Calculations on a substitutional N impurity at the O site in monoclinic hafnium oxide (space group #14) (at the O site with 3 Hf neighbors (average distance 2.08 Å), spin moment 1 μB in the +6 charge state and 0 μB in the +5 charge state, with the +5 charge state in a metastable structure) with HISS (remark: it has rearranged away from the named sites; an unsure charge correction; the host also self-traps holes; such values missed their lab check) yield a Franck-Condon photoionization energy for hole release from charge +6 of 2.90 eV.
With r²SCAN, we obtain for interstitial C next to Ga at a substitutional site in c-silicon (μ_tot(q = +1) = 0 μB, μ_tot(q = 0) = 1 μB, q = 0 in a metastable atomic configuration) (remark: it has rearranged away from the named sites; such energies were too low in their lab check) a vertical optical transition energy for electron ionization at q = 0 of 0.61 eV and a vertical transition energy for radiative hole capture, initial charge state 0 of 0.16 eV.
Calculations on a substitutional Hf impurity at the Al site in sapphire (alumina) (M_tot = 0 μ_B at q = -1, M_tot = 1 μ_B at q = -2) with HISS (remark: such values missed their lab check) yield a vertical optical transition energy for electron ionization at q = -2 of 2.20 eV and a vertical transition energy for radiative hole capture, initial charge state -2 of 7.24 eV.
Calculations on a substitutional As impurity at the N site in beta-silicon nitride (space group #176) (at the N site with 3 Si neighbors (average distance 1.74 Å), spin moment 0 μB in the 0 charge state and 1 μB in the -1 charge state) with HSE (remark: one charge is never the lowest (negative U); such energies were too low in their lab check) yield a vertical optical transition energy for electron ionization at q = -1 of 2.39 eV and a vertical transition energy for radiative hole capture, initial charge state -1 of 3.38 eV.
With HSE, we obtain for interstitial N in quartz (silica) (space group #154) (μ_tot(q = -2) = 1 μB, μ_tot(q = -3) = 0 μB, q = -3 in a metastable atomic configuration) (remark: one charge is never the lowest (negative U); an unsure charge correction; such energies were too low in their lab check) a vertical optical transition energy for electron ionization at q = -3 of 3.24 eV and a vertical transition energy for radiative hole capture, initial charge state -3 of 4.58 eV.
Calculations on a substitutional Ga impurity at the Hf site in HZO (space group #7) (μ_tot(q = +1) = 2 μB, μ_tot(q = 0) = 1 μB, q = +1 in a metastable atomic configuration) with DD-r2SCAN (remark: the same atoms are lower as another defect; the host also self-traps holes; such values missed their lab check) yield a Franck-Condon photoionization energy for hole release from charge +1 of 2.20 eV.
With DD-r2SCAN, we obtain for a substitutional Re impurity at the Zr site in m-zirconia (M_tot = 1 μ_B at q = -4, M_tot = 0 μ_B at q = -5) (remark: one charge is never the lowest (negative U); such values missed their lab check) a vertical optical transition energy for electron ionization at q = -5 of 1.50 eV.